Calculated properties

aqueous Si-O scission with HF as the etching species (Si(OH)3-OSi(OH)3 cluster for SiO2), 4 further explicit waters, etchant at 1 mol/L, associative path / B3LYP-D4/C-PCM (remark: this method missed its lab check) / ΔG at 25 °C from the lower to the upper of the two points defining the ωB97M-V barrier: 46.9 kJ mol⁻¹
the aqueous cleavage of the Si-N bond of Si(NHSiH3)(NH2)2-NHSiH3 (a cluster model of silicon nitride) by HF with H3PO4, 3 further explicit waters, etchant at 1 mol/L, its parts already together, associative path / B3LYP-D4/C-PCM (remark: this method missed its lab check; probably overstates the barrier, as another protonated group would leave first; ωB97M-V's Si-N barriers are far below those from measured etch rates) / ΔG at 25 °C from the lower to the upper of the two points defining the ωB97M-V barrier: 50.1 kJ mol⁻¹